Cu2HgSnSe2S2 [Fmm2] by BEEF-vdW (remark: doubtful: it includes the strain energy of another functional's geometry) → alloy formation enthalpy from the I-42m parent compounds Cu2HgSnSe4 and Cu2HgSnS4 6.130 meV atom⁻¹